Relaxed structures from a DFT study of Y on Ga's site at the threading screw (c-type) dislocation in GaN (P63mc)

They can include metastable forms and reference structures, such as a clean host or a free molecule. Learned potentials proposed many of the starting structures, and made any amorphous part.

The defect in the dipole's cell (Ga335N336Y, charge +1, net moment 1 μB), relaxed in r2SCAN:
672
Lattice="17.5781 -19.2567 2.5678 20.6375 19.2567 -2.5087 0 0 10.3674" pbc="T T T"
N 15.39 13.275 -1.38
N 16.971 10.525 -1.337
N 23.313 10.565 -1.301
N 24.894 13.331 -1.288
N 20.139 10.553 -1.24
N 18.546 13.314 -1.179
N 21.721 13.326 -1.155
N 23.292 16.095 -0.984
Ga 13.748 8.69 -0.922
Ga 26.52 8.735 -0.884
N 20.118 16.086 -0.934
Ga 15.35 11.434 -0.797
Ga 15.343 5.945 -0.663
Ga 24.916 5.996 -0.677
Ga 16.942 8.695 -0.684
Ga 23.326 8.732 -0.666
Ga 24.924 11.48 -0.729
Ga 20.134 8.718 -0.598
Ga 18.536 11.457 -0.614
Ga 21.73 11.472 -0.593
Ga 16.934 14.204 -0.562
Ga 18.539 5.961 -0.512
Ga 21.728 5.982 -0.514
Ga 20.128 14.212 -0.45
Ga 23.321 14.223 -0.504
Ga 23.314 3.25 -0.35
Ga 16.949 3.212 -0.333
Ga 20.137 3.227 -0.284
N 4.246 3.239 -0.249
Ga 18.526 16.956 -0.219
Ga 21.708 16.965 -0.214
Ga 12.194 0.461 0.015
Ga 15.38 0.467 -0.014
Ga 18.56 0.472 -0.003
Ga 21.725 0.486 0.002
Ga 24.857 0.523 -0.022
N 32.807 3.216 0.036
N 7.493 3.227 0.056
N 9.26 0.388 0.232
Ga 2.633 2.288 0.238
Ga 23.337 -2.265 0.369
Ga 5.827 2.285 0.354
Ga 34.462 2.264 0.416
Ga 13.82 -2.282 0.478
N 9.052 5.946 0.496
N 31.23 5.968 0.494
Ga 26.47 -2.276 0.569
Ga 31.255 2.306 0.73
N 29.566 3.218 0.683
N 10.621 8.699 0.686
N 29.657 8.735 0.743
Ga 24.962 -5.037 0.758
N 8.944 -3.144 0.775
N 10.738 3.21 0.802
N 7.428 -5.923 0.921
Ga 12.241 -5.019 0.907
Ga 10.631 -2.241 0.936
Ga 9.05 2.382 0.869
Ga 7.394 5.028 0.869
Ga 32.879 5.038 0.876
N 28.061 5.974 0.938
N 12.222 5.94 0.965
N 13.793 8.693 1.033
Ga 10.65 -7.765 1.144
Ga 28.109 -5.035 1.149
Ga 8.986 7.773 1.142
N 26.484 8.737 1.071
N 31.447 -3.22 1.177
N 15.391 11.439 1.157
N 24.898 11.5 1.226
N 5.812 -3.162 1.317
N 26.462 3.207 1.334
Ga 29.709 5.05 1.336
N 15.371 5.917 1.293
N 24.894 5.97 1.278
N 16.964 8.685 1.269
N 23.31 8.727 1.288
N 18.552 11.465 1.339
Ga 29.735 -7.8 1.433
Ga 9.061 -4.98 1.363
Y 29.634 -1.956 1.351
N 13.799 3.134 1.431
Ga 10.582 5.019 1.385
N 18.55 5.933 1.442
N 21.726 5.952 1.44
N 20.136 8.708 1.356
N 21.723 11.483 1.36
N 16.976 14.227 1.393
Ga 7.477 -7.765 1.501
N 34.532 -3.164 1.545
Ga 12.164 7.78 1.53
N 20.136 14.239 1.503
N 23.307 14.255 1.45
N 16.97 3.164 1.624
N 23.322 3.191 1.607
Ga 28.113 7.818 1.552
Ga 13.758 10.527 1.643
Ga 31.341 -5.057 1.69
N 7.16 -0.37 1.663
N 20.149 3.181 1.672
Ga 26.522 10.574 1.719
N 18.551 16.997 1.734
N 21.713 17.003 1.74
Ga 5.875 -5.028 1.787
N 4.161 -0.39 1.81
N 28.221 0.403 1.764
Ga 28.086 2.361 1.838
Ga 26.516 5.086 1.818
Ga 15.347 7.777 1.835
Ga 24.925 7.825 1.85
Ga 15.373 13.25 1.847
Ga 7.396 -2.251 1.889
N 1.018 -0.408 1.865
N 32.84 -0.359 1.922
N 36.058 -0.408 1.945
N 15.411 0.394 1.942
N 24.953 0.429 1.941
Ga 13.75 5.023 1.862
Ga 16.952 10.522 1.894
Ga 23.331 10.566 1.929
Ga 24.928 13.322 1.94
N 12.248 0.288 1.971
N 18.585 0.418 1.953
N 21.766 0.428 1.96
Ga 12.227 2.217 2.048
Ga 18.543 7.789 1.995
Ga 21.735 7.809 2
Ga 20.139 10.547 1.99
Ga 18.544 13.285 2.049
Ga 16.947 5.039 2.092
Ga 23.329 5.069 2.081
Ga 21.734 13.304 2.075
Ga 4.25 -2.278 2.192
Ga 32.91 -2.31 2.187
N 2.619 2.351 2.193
Ga 20.141 5.053 2.158
Ga 23.324 16.058 2.243
N 15.392 -16.03 2.327
N 18.607 -16.023 2.26
N 17.014 -2.337 2.271
N 20.206 -2.325 2.252
N 23.414 -2.319 2.331
Ga 8.803 0.344 2.308
Ga 15.377 2.286 2.311
Ga 24.919 2.33 2.277
N 5.804 2.379 2.303
Ga 20.133 16.04 2.294
N 13.834 -2.362 2.429
N 29.486 0.044 2.363
Ga 18.558 2.3 2.39
Ga 21.74 2.312 2.388
N 34.45 2.349 2.375
N 17.001 -13.289 2.511
N 20.211 -13.285 2.512
N 18.613 -5.071 2.477
N 21.813 -5.063 2.52
N 18.609 -10.548 2.606
N 17.011 -7.812 2.627
N 20.213 -7.807 2.609
N 15.418 -5.08 2.58
N 26.67 -2.324 2.56
Ga 2.601 0.462 2.596
Ga 5.716 0.474 2.586
N 13.793 -13.287 2.669
N 23.425 -13.292 2.688
N 15.405 -10.55 2.689
N 21.816 -10.547 2.678
N 23.415 -7.802 2.743
N 25.015 -5.049 2.716
Ga 13.843 -0.46 2.747
Ga 17 -0.454 2.693
Ga 20.173 -0.446 2.693
Ga 23.35 -0.431 2.718
Ga 26.517 -0.431 2.727
Ga 34.485 0.447 2.72
Ga 37.657 0.455 2.683
N 31.273 2.518 2.702
Ga 17.018 -16.974 2.817
N 13.812 -7.814 2.796
Ga 31.406 0.655 2.789
N 8.965 2.27 2.825
N 7.422 5.058 2.822
N 32.865 5.114 2.83
N 25.017 -10.555 2.908
N 12.2 -10.535 2.918
N 12.231 -5.09 2.859
N 10.677 -2.422 2.896
N 26.605 -7.802 3.021
Ga 18.611 -3.202 2.97
Ga 21.798 -3.193 3.002
Ga 4.204 3.212 2.978
Ga 15.422 -14.223 3.141
Ga 18.609 -14.22 3.066
Ga 21.794 -14.222 3.147
N 10.609 -7.769 3.101
N 28.213 -5.05 3.124
Ga 15.44 -3.21 3.062
Ga 10.715 -0.535 3.103
N 9.032 7.762 3.099
Ga 17.018 -11.468 3.242
Ga 20.203 -11.466 3.238
Ga 17.026 -5.96 3.199
Ga 20.207 -5.953 3.172
Ga 25.01 -3.172 3.164
Ga 15.432 -8.715 3.343
Ga 18.614 -8.712 3.253
Ga 21.797 -8.709 3.314
Ga 23.39 -5.945 3.294
N 9.008 -4.989 3.324
Ga 7.378 3.178 3.269
Ga 32.927 3.254 3.275
N 10.628 4.967 3.346
N 29.637 5.057 3.293
Ga 13.832 -11.46 3.397
Ga 23.384 -11.471 3.397
N 29.788 -7.804 3.391
Ga 13.852 -5.971 3.382
Ga 12.3 -3.239 3.361
Ga 24.975 -8.717 3.525
N 7.432 -7.751 3.458
N 12.206 7.747 3.487
N 28.068 7.807 3.508
Ga 12.24 -8.698 3.574
Ga 26.561 -5.956 3.581
N 31.42 -5.075 3.645
N 29.964 -2.398 3.567
N 13.795 10.52 3.599
Ga 10.652 -11.455 3.693
Ga 10.654 -5.929 3.727
N 5.843 -4.978 3.745
Ga 28.241 -3.245 3.728
Ga 8.98 5.92 3.72
Ga 31.3 5.968 3.72
N 26.487 10.57 3.674
N 7.427 -2.17 3.848
N 27.979 2.298 3.792
N 13.798 4.982 3.819
N 26.465 5.057 3.774
N 15.38 7.759 3.791
N 24.896 7.81 3.804
N 16.97 10.53 3.847
N 15.387 13.293 3.8
Ga 9.064 -8.686 3.906
Ga 28.152 -8.722 3.857
Ga 29.667 3.243 3.899
N 18.556 7.777 3.948
Ga 10.573 8.689 3.914
N 20.14 10.552 3.943
N 23.312 10.566 3.883
N 24.894 13.332 3.895
Ga 29.761 -5.982 4.019
Ga 9.078 -3.162 3.98
N 12.242 2.175 3.992
Ga 10.564 3.134 3.994
N 16.969 5.009 4.046
N 23.308 5.042 4.034
N 21.726 7.796 3.953
Ga 29.703 8.732 3.97
N 18.547 13.312 4.004
N 21.721 13.325 4.029
Ga 7.477 -5.925 4.148
N 32.996 -2.259 4.139
N 4.253 -2.231 4.147
N 20.142 5.026 4.111
N 24.884 2.289 4.229
Ga 12.154 5.925 4.192
Ga 28.108 5.992 4.17
N 23.291 16.094 4.2
Ga 29.798 -0.665 4.281
N 15.384 2.245 4.264
N 18.561 2.264 4.344
N 21.731 2.276 4.341
Ga 13.751 8.689 4.262
Ga 26.519 8.739 4.3
N 20.116 16.084 4.25
Ga 31.407 -3.305 4.432
Ga 15.349 11.441 4.385
Ga 5.896 -3.173 4.542
N 2.642 0.502 4.548
N 5.846 0.535 4.518
Ga 15.344 5.944 4.52
Ga 24.916 5.999 4.509
Ga 16.942 8.697 4.499
Ga 23.326 8.733 4.519
Ga 24.924 11.481 4.455
N 16.978 -0.49 4.647
N 20.163 -0.481 4.647
N 37.672 0.494 4.637
Ga 26.497 3.283 4.569
Ga 20.134 8.717 4.586
Ga 18.537 11.456 4.57
Ga 21.73 11.472 4.591
Ga 16.938 14.2 4.627
N 13.776 -0.509 4.703
N 23.328 -0.475 4.671
N 26.447 -0.461 4.681
N 31.332 0.449 4.723
N 34.497 0.489 4.673
Ga 13.742 3.196 4.654
Ga 18.54 5.961 4.671
Ga 21.729 5.981 4.67
Ga 20.129 14.211 4.734
Ga 23.321 14.223 4.68
N 17.008 -16.916 4.773
Ga 34.536 -3.235 4.766
Ga 23.32 3.248 4.835
N 18.6 -3.226 4.924
Ga 7.505 -0.403 4.901
Ga 27.979 0.619 4.895
N 4.248 3.239 4.935
Ga 16.952 3.211 4.851
Ga 20.141 3.225 4.9
N 18.606 -14.174 5.02
N 15.392 -3.231 5.018
N 21.806 -3.222 4.957
Ga 4.258 -0.449 5.043
Ga 18.523 16.951 4.964
Ga 21.707 16.964 4.97
N 15.409 -14.176 5.096
N 21.801 -14.168 5.1
N 20.213 -5.963 5.126
N 25.025 -3.212 5.125
Ga 1.059 -0.461 5.093
Ga 32.92 -0.509 5.125
N 10.462 -0.406 5.084
N 17.008 -11.439 5.195
N 20.209 -11.438 5.191
N 18.61 -8.702 5.206
N 17.006 -5.964 5.153
Ga 36.095 -0.476 5.169
Ga 12.196 0.461 5.199
Ga 15.383 0.466 5.17
Ga 18.566 0.47 5.181
Ga 21.738 0.484 5.188
Ga 24.887 0.519 5.159
N 7.494 3.227 5.24
N 32.83 3.228 5.232
N 15.407 -8.698 5.296
N 21.815 -8.705 5.268
N 13.795 -5.959 5.338
N 23.422 -5.963 5.25
N 12.165 -3.204 5.325
N 23.41 -11.452 5.35
N 13.81 -11.427 5.351
N 9.261 0.387 5.415
Ga 2.635 2.288 5.422
Ga 18.608 -16.048 5.488
N 12.199 -8.695 5.53
N 25.014 -8.725 5.481
N 26.617 -5.972 5.537
Ga 17.005 -2.283 5.5
Ga 20.192 -2.279 5.478
Ga 23.379 -2.268 5.547
Ga 5.828 2.285 5.537
Ga 15.432 -16.053 5.552
N 10.61 -11.45 5.649
Ga 34.476 2.266 5.603
Ga 17.02 -13.297 5.74
Ga 20.198 -13.295 5.741
N 10.589 -5.93 5.686
Ga 18.611 -5.034 5.707
Ga 21.797 -5.032 5.749
N 28.249 -3.195 5.679
Ga 13.823 -2.282 5.661
N 9.052 5.943 5.679
N 31.236 5.97 5.678
Ga 18.611 -10.541 5.836
N 28.201 -8.735 5.814
Ga 20.205 -7.787 5.839
Ga 15.426 -5.035 5.81
Ga 26.564 -2.254 5.79
Ga 13.852 -13.275 5.899
Ga 23.378 -13.305 5.914
Ga 15.432 -10.535 5.919
Ga 21.794 -10.544 5.907
N 9.02 -8.692 5.862
Ga 17.021 -7.786 5.858
Ga 24.981 -5.027 5.945
Ga 31.28 2.268 5.887
N 29.603 3.209 5.853
N 10.62 8.694 5.869
N 29.658 8.734 5.927
Ga 13.835 -7.784 6.027
Ga 23.39 -7.791 5.971
N 29.806 -5.97 5.974
N 8.945 -3.143 5.959
N 10.739 3.209 5.986
Ga 24.978 -10.562 6.135
Ga 12.243 -10.532 6.146
N 7.428 -5.921 6.105
Ga 12.242 -5.018 6.091
Ga 10.632 -2.241 6.119
Ga 9.05 2.381 6.052
Ga 7.393 5.027 6.052
Ga 32.885 5.038 6.06
N 12.222 5.938 6.148
N 28.07 5.966 6.124
Ga 26.564 -7.802 6.247
N 13.794 8.689 6.217
Ga 10.65 -7.762 6.328
Ga 28.149 -5.053 6.344
Ga 8.984 7.77 6.325
N 26.487 8.733 6.256
N 15.392 11.433 6.338
N 31.388 -3.179 6.371
N 24.898 11.498 6.41
Ga 9.062 -4.979 6.547
N 5.812 -3.162 6.501
N 26.509 3.172 6.526
Ga 29.718 5.034 6.513
N 15.373 5.916 6.477
N 24.906 5.957 6.463
N 16.965 8.683 6.453
N 20.138 8.707 6.54
N 23.314 8.723 6.472
N 18.553 11.464 6.523
N 21.724 11.482 6.544
Ga 29.742 -7.807 6.622
N 13.8 3.133 6.615
Ga 10.582 5.018 6.568
N 18.553 5.931 6.626
N 21.731 5.949 6.624
N 16.973 14.224 6.581
N 23.306 14.254 6.634
Ga 7.477 -7.763 6.685
N 34.524 -3.175 6.723
Ga 29.729 -2.279 6.744
Ga 12.163 7.778 6.713
Ga 28.116 7.812 6.735
N 20.135 14.238 6.687
N 7.161 -0.37 6.847
N 16.972 3.164 6.808
N 23.335 3.185 6.791
Ga 13.758 10.524 6.827
Ga 31.334 -5.063 6.875
N 28.247 0.361 6.866
N 20.154 3.179 6.856
Ga 26.522 10.572 6.903
N 18.543 16.995 6.917
N 21.71 17.003 6.924
Ga 5.875 -5.027 6.971
N 1.022 -0.41 7.048
N 4.162 -0.39 6.993
Ga 28.145 2.309 7.041
Ga 13.751 5.022 7.046
Ga 26.531 5.065 7.002
Ga 15.348 7.776 7.019
Ga 24.93 7.817 7.033
Ga 15.373 13.24 7.036
Ga 7.396 -2.251 7.073
N 32.898 -0.387 7.092
N 36.071 -0.414 7.128
N 15.412 0.394 7.125
N 18.587 0.418 7.136
N 21.772 0.427 7.144
N 24.977 0.413 7.121
Ga 16.953 10.519 7.078
Ga 23.333 10.563 7.113
Ga 24.928 13.321 7.123
N 29.54 -0.303 7.169
N 12.249 0.288 7.154
Ga 12.228 2.217 7.231
Ga 18.545 7.788 7.179
Ga 21.737 7.807 7.184
Ga 20.14 10.546 7.174
Ga 18.544 13.284 7.234
Ga 16.949 5.039 7.276
Ga 20.143 5.051 7.342
Ga 23.335 5.064 7.265
Ga 21.733 13.303 7.259
N 18.611 -16.022 7.443
Ga 4.249 -2.278 7.376
N 20.202 -2.325 7.433
Ga 32.918 -2.31 7.368
N 2.618 2.35 7.378
Ga 23.322 16.059 7.427
N 15.402 -16.026 7.51
N 17.013 -2.336 7.454
N 23.399 -2.323 7.504
Ga 8.804 0.344 7.492
Ga 15.378 2.286 7.494
Ga 24.935 2.316 7.456
N 5.804 2.379 7.486
Ga 20.129 16.041 7.478
N 13.834 -2.361 7.612
Ga 18.56 2.3 7.573
Ga 21.746 2.31 7.571
N 34.45 2.336 7.562
N 17.004 -13.287 7.695
N 20.212 -13.285 7.695
N 18.612 -5.071 7.66
N 21.809 -5.066 7.703
N 18.609 -10.548 7.789
N 17.011 -7.811 7.811
N 20.212 -7.808 7.792
N 15.417 -5.079 7.764
N 26.617 -2.336 7.758
Ga 2.603 0.462 7.78
Ga 5.716 0.474 7.77
N 13.799 -13.282 7.856
N 23.424 -13.295 7.871
N 15.406 -10.548 7.873
N 21.815 -10.549 7.861
N 23.411 -7.808 7.925
N 25.008 -5.061 7.9
Ga 13.843 -0.46 7.931
Ga 17.001 -0.453 7.876
Ga 20.175 -0.446 7.876
Ga 23.357 -0.436 7.897
Ga 26.551 -0.431 7.932
Ga 34.505 0.438 7.908
Ga 31.44 0.534 7.94
Ga 37.663 0.452 7.868
N 31.248 2.395 7.877
Ga 17.023 -16.973 8.001
N 13.812 -7.813 7.98
N 12.23 -5.089 8.043
N 8.965 2.27 8.009
N 7.421 5.057 8.005
N 32.85 5.079 8.015
N 25.014 -10.562 8.089
N 12.202 -10.534 8.102
N 10.677 -2.421 8.079
Ga 18.611 -14.22 8.25
N 26.596 -7.821 8.201
Ga 15.44 -3.209 8.245
Ga 18.608 -3.202 8.153
Ga 21.787 -3.194 8.183
Ga 4.203 3.211 8.162
Ga 15.425 -14.221 8.325
Ga 21.793 -14.223 8.331
N 10.609 -7.769 8.285
N 28.197 -5.116 8.282
Ga 24.965 -3.182 8.347
Ga 10.716 -0.535 8.287
N 9.031 7.76 8.283
Ga 17.019 -11.468 8.425
Ga 20.202 -11.467 8.422
Ga 18.613 -8.712 8.437
Ga 17.025 -5.959 8.383
Ga 20.204 -5.954 8.356
Ga 32.892 3.208 8.441
Ga 15.431 -8.714 8.527
Ga 21.794 -8.712 8.498
Ga 23.383 -5.952 8.478
N 9.008 -4.989 8.508
Ga 12.3 -3.238 8.545
Ga 7.377 3.177 8.453
N 10.627 4.967 8.53
N 29.638 5.028 8.476
Ga 13.833 -11.459 8.582
Ga 23.382 -11.475 8.58
N 7.433 -7.752 8.642
N 29.787 -7.812 8.578
Ga 13.852 -5.971 8.566
Ga 24.968 -8.727 8.709
N 29.891 -2.506 8.722
N 12.205 7.746 8.671
N 28.07 7.798 8.692
Ga 12.24 -8.698 8.758
Ga 26.547 -5.982 8.77
N 31.415 -5.102 8.822
Ga 28.113 -3.296 8.831
N 13.791 10.521 8.782
Ga 10.654 -11.456 8.876
Ga 10.654 -5.929 8.911
N 5.843 -4.978 8.929
Ga 8.979 5.919 8.904
Ga 31.294 5.953 8.903
N 26.488 10.567 8.858
Ga 28.148 -8.728 9.041
N 7.426 -2.17 9.031
N 27.965 2.253 8.997
N 13.797 4.982 9.003
N 26.464 5.046 8.955
N 15.378 7.759 8.975
N 24.897 7.807 8.987
Ga 9.064 -8.688 9.089
Ga 29.649 -0.671 9.124
Ga 29.639 3.217 9.097
N 18.556 7.776 9.131
N 21.726 7.796 9.137
Ga 10.572 8.688 9.097
Ga 29.745 -5.988 9.211
Ga 9.078 -3.162 9.163
N 12.241 2.174 9.176
Ga 10.563 3.133 9.178
N 16.968 5.01 9.23
N 23.306 5.042 9.217
Ga 29.703 8.727 9.154
Ga 7.477 -5.926 9.332
N 32.986 -2.27 9.31
N 4.252 -2.231 9.331
N 20.141 5.027 9.294
N 15.382 2.245 9.448
N 24.869 2.284 9.407
Ga 12.153 5.925 9.376
Ga 28.106 5.981 9.351
N 18.557 2.265 9.527
N 21.725 2.277 9.524
Ga 31.413 -3.339 9.602
Ga 5.895 -3.173 9.726
N 2.639 0.501 9.733
N 5.844 0.535 9.702
Ga 26.488 3.267 9.745
N 16.974 -0.491 9.83
N 20.152 -0.482 9.829
N 23.304 -0.477 9.85
N 37.662 0.491 9.822
Ga 13.741 3.196 9.838
N 13.774 -0.509 9.887
N 26.4 -0.463 9.905
N 31.236 0.329 9.9
N 34.472 0.478 9.864
N 17.006 -16.918 9.958
Ga 34.527 -3.236 9.955
N 18.589 -3.228 10.107
N 21.778 -3.226 10.139
Ga 7.503 -0.403 10.085
Ga 28.002 0.53 10.107
N 18.603 -14.176 10.204
N 15.387 -3.232 10.201
Ga 4.255 -0.449 10.227
N 15.405 -14.181 10.28
N 21.799 -14.169 10.284
N 17.002 -5.967 10.337
N 20.205 -5.967 10.31
N 24.939 -3.231 10.301
Ga 1.054 -0.461 10.277
Ga 32.882 -0.517 10.309
N 10.461 -0.406 10.268
N 17.005 -11.442 10.379
N 20.206 -11.44 10.375
N 18.607 -8.705 10.39
N 23.405 -5.974 10.433
Ga 36.082 -0.478 10.355
N 23.406 -11.457 10.534
N 13.804 -11.44 10.537
N 15.403 -8.703 10.481
N 21.81 -8.71 10.451
N 13.793 -5.962 10.522
N 12.163 -3.205 10.509
Ga 15.427 -16.057 10.737
Ga 18.606 -16.049 10.672
N 12.198 -8.7 10.715
N 25.005 -8.736 10.665
N 26.589 -6.001 10.727
N 28.044 -3.282 10.719
Ga 16.999 -2.283 10.684
Ga 20.176 -2.279 10.663
N 10.608 -11.462 10.833
Ga 17.016 -13.299 10.924
Ga 20.196 -13.296 10.925
N 10.588 -5.933 10.87
Ga 18.605 -5.036 10.89
Ga 21.787 -5.034 10.932
Ga 18.608 -10.544 11.02
N 9.019 -8.697 11.046
N 28.196 -8.738 10.998
Ga 17.018 -7.789 11.042
Ga 20.201 -7.79 11.023
Ga 15.423 -5.037 10.994
Ga 13.84 -13.294 11.08
Ga 23.376 -13.308 11.098
Ga 15.427 -10.542 11.103
Ga 21.792 -10.547 11.091
Ga 13.832 -7.787 11.21
Ga 23.384 -7.797 11.155
N 29.782 -5.958 11.168
Ga 24.974 -10.568 11.319
Ga 12.24 -10.538 11.329
Ga 26.555 -7.814 11.432
